Simulation summary

r²SCAN predicts that the Cu3BiO6 (021) surface [Cmmm, no. 65] has a surface energy of 0.42 J/m².

r2SCAN+rVV10 predicts that the Pb4NaS5 (011) surface [Immm, no. 71] has a surface energy of 0.48 J/m².

r²SCAN predicts that the InPt2Ca2 (11-1) surface [C2/c, no. 15] has a surface energy of 0.95 J/m².

r²SCAN gives the (111) face of kyawthuite (bismuth antimonate) [C2/c, no. 15] a surface energy of 0.93 J/m².

r²SCAN predicts that the (0001) surface of MgNi2Sn2 [P-3m1] (no spin) has a surface energy of 0.98 J/m².

r²SCAN gives the HfCa4N4 (111) surface [P-1, no. 2] a surface energy of 1.22 J/m².

r²SCAN gives the (111) surface of Mg4GeN4 [P-1] a surface energy of 1.44 J/m².

r²SCAN predicts that the Zn2CdCaO4 (110) surface [I-42m, no. 121] has a surface energy of 0.83 J/m².